Calculated properties

[r2SCAN meta-GGA] HfSiO₄ in I4₁/amd, V(O)-B(Si), charge +1, Cs symmetry, atom: the defect's B, with 3 O as neighbours: on-site force constant (stiffest axis, with all other atoms held) = 48.2 eV/Å², on-site force constant (middle axis, with all other atoms held) = 38.9 eV/Å², on-site force constant (softest axis, with all other atoms held) = 17.2 eV/Å²
[r2SCAN meta-GGA] hexagonal La2O3 in P-3m1, Al on La's site next to N on O's site, charge +4, at a 4-fold site of O, C1 symmetry, atom: the defect's Al, with 3 O, 1 N and 1 La as neighbours: on-site force constant (stiffest axis, with all other atoms held) = 32.3 eV/Å², on-site force constant (middle axis, with all other atoms held) = 26.6 eV/Å², on-site force constant (softest axis, with all other atoms held) = 19.9 eV/Å²
[r2SCAN meta-GGA] hexagonal GaN, Mg(Ga)-Fe(Ga), charge -1, Cs symmetry, atom: the defect's Mg, with 4 N as neighbours: on-site force constant (stiffest axis, with all other atoms held) = 14.5 eV/Å², on-site force constant (middle axis, with all other atoms held) = 13.9 eV/Å², on-site force constant (softest axis, with all other atoms held) = 12.7 eV/Å²
[r2SCAN meta-GGA] zinc-blende InP in F-43m, N on P's site next to Si on In's site, charge +1, C3v symmetry, atom: the defect's Si, with 1 N and 3 P as neighbours: on-site force constant (stiffest axis, with all other atoms held) = 17.9 eV/Å², on-site force constant (middle axis, with all other atoms held) = 11.0 eV/Å², on-site force constant (softest axis, with all other atoms held) = 11.0 eV/Å²